Calculated properties

Formula & Theory & Result \\
\hline
TiSi$_{2}$/ZnTe(001) metal-semiconductor junction & r²SCAN & interface energy 1.26 J/m² \\
C2/m As2Te3(001) on I-42d AgInTe2(110) & r²SCAN+rVV10 with HSE06 band edges & valence offset (film less substrate) 0.24 eV; conduction offset (film less substrate) 0.10 eV \\